Computed values

[RPBE on rescaled r²SCAN geometries] cubic Mo (molybdenum) (space group Im-3m, #229), isolated [100] nanowire with a diameter of 0.75 nm, made, 9 atoms per repeat, 300 K, current along the wire (remark: not checked against measurements; functionals differ widely on its moments): ballistic conductance = 14.0 G₀, ballistic conductance per cross-sectional area = 2.39 ×10¹⁵ S/m², ratio to the bulk's ballistic conductance per area = 1.92, ratio to the bulk's conductivity (at the same constant relaxation time) = 1.36
[optB88-vdW//r²SCAN+rVV10] bare TiN(100), reaction MoO2Cl2 → MoO2Cl* + Cl* at a full inhibitor layer of acetylacetone (enol) (bound by Hacac → C5H7O2* + ½ H2; 3.4 per nm²), less one molecule per cell,, 1.78 nm² cell (remark: not checked against measurements; its electronic state is in doubt; the top may be a constrained point on the way into the layer): transition-state energy (relative to the separated reactants) = -0.91 eV, shift of the transition-state energy by the inhibitor (inhibited less uninhibited surface, each at its best site) = 2.57 eV
[LAK on r²SCAN geometries] amorphous InGaZnO4 of low density (5.53 g/cm³), Ga atom (bonded to 4 O at 1.78 to 1.90 Å), defect-free, quenched sample 7 (remark: such values missed their lab check; a learned potential made the glass): quadrupole coupling C_Q of ⁷¹Ga = -15.2 MHz
[r²SCAN+rVV10] amorphous phase of Zr2Al2O7, one He atom, at one cell's bottleneck, in a ring of 1 Al, 3 Zr and 4 O atoms, centred 1.63 Å from the nearest atom of the undisturbed glass, closest contact He to O 1.90 Å (remark: not checked against measurements; a learned potential made the glass): barrier to permeation (highest point of the easiest path through the glass, relative to the free gas) = 1.94 eV, barrier to diffusion (highest point of the easiest path through the glass, relative to the lowest site) = 1.45 eV, zero-point correction to the barrier to permeation = 0.09 eV